DFT results

When Cs₂MgCl₄ in Pnma (anion: Cl) is calculated with r2SCAN+rVV10, the energy of hydrolysis to HCl is 0.25 eV per H₂O.